DFT results

Compound, Space group, Theory, Electron band mass [mₑ]
orthorhombic ordered Zn₀.₅Hg₀.₅S, "Pmn2₁, #31", vdW-DF3-opt2, 0.15